DFT results

Crystal	Case	Method	Remark	O–C bond length [Å]	Height h above the top non-H atom of the adsorbate-free slab [Å]
hydroxylated α-cristobalite SiO₂(101) (single silanols, 4.9 OH/nm²)	O atom (in C3MnO3; bonded to C; one of 3 alike) of the adsorbed product of the step O-H* + Mn(MeCp)(CO)3 → O-Mn(CO)3* + MeCpH, coverage = 0.61/nm2	r2SCAN+rVV10	the product may have lower forms	1.15	1.2